DFT results

- reaction InCl(AsH3)(g) → InCl(g) + AsH3(g): CCSD(T)//ωB97X-D3(BJ) (remark: not checked against measurements) bond dissociation energy at 0 K 0.12 eV
- gas-phase dissociation Hf(EtCp)(NMe2) → Hf(EtCp) + NMe2: PBE0-D3(BJ)//ωB97X-D3(BJ) (remark: not checked against measurements) bond dissociation energy at 0 K 3.77 eV
- gas-phase dissociation TiCp(OH)3 → TiCp(OH)2 + OH: B2GP-PLYP-D3(BJ)//ωB97X-D3(BJ) (remark: not checked against measurements) bond dissociation energy at 0 K 4.11 eV
- reaction TaF3(OH)(g) → TaF2(OH)(g) + F(g): B2GP-PLYP-D3(BJ)//ωB97X-D3(BJ) (remark: not checked against measurements) bond dissociation energy at 0 K 5.71 eV
- reaction SeS2(g) → SeS(g) + S(g): CCSD(T)//ωB97X-D3(BJ) (remark: not checked against measurements) bond dissociation energy at 0 K 2.32 eV
- gas-phase dissociation GaEt3 → GaEt2 + C2H5: ωB97M-V//ωB97X-D3(BJ) (remark: not checked against measurements) bond dissociation energy at 0 K 2.99 eV
- gas-phase dissociation Ti(OMe)3(SMe) → Ti(OMe)2(SMe) + OCH3: B2GP-PLYP-D3(BJ)//ωB97X-D3(BJ) (remark: not checked against measurements) bond dissociation energy at 0 K 4.27 eV
- reaction WHCl3(g) → WHCl2(g) + Cl(g): B2GP-PLYP-D3(BJ)//ωB97X-D3(BJ) (remark: not checked against measurements) bond dissociation energy at 0 K 4.36 eV